Calculated properties

When Ti3Rh6Al (No. 11) is calculated with r2SCAN, the orbital-resolved DOS at EF for Ti 3d (eV⁻¹ per Ti atom) is 0.43, the orbital-resolved DOS at EF for Rh 4d (eV⁻¹ per Rh atom) is 0.57 and the orbital-resolved DOS at EF for Al 3p (eV⁻¹ per Al atom) is 0.16.